Calculated properties

At the r²SCAN molecular dynamics level, the recoil ejection of Ru from the surface of initially bare Ru(0001), then modified (added O: 7.9 per nm²) (kick along the outward normal to the Ru atom, which has 9 Ru-Ru and 2 Ru-O bonds to the surface and lies 1.16 Å below the highest atom, 0.76 nm² cell at 0 K, one trajectory after a recoil of 11.2 eV) shows an attractive force drawing Ru back to the surface after 13.16 fs of 5.68 eV/Å, an attractive force drawing Ru back to the surface after 24.64 fs of 2.16 eV/Å, an attractive force drawing Ru back to the surface after 39.64 fs of 1.78 eV/Å, an attractive force drawing Ru back to the surface after 53.09 fs of 2.49 eV/Å, an attractive force drawing Ru back to the surface after 70.82 fs of 2.65 eV/Å and an attractive force drawing Ru back to the surface after 91.82 fs of 2.76 eV/Å.